With r2SCAN, we obtain for Ga2AuIr8Ta9Ge7 (space group Imm2) a lattice thermal conductivity in its best direction at 300 K by the Boltzmann equation in r2SCAN of 23.97 W/(m K).
Calculations on V2TiCrRbO8 (space group Cm) with r2SCAN+U yield an energy of formation of -2.6 eV/atom.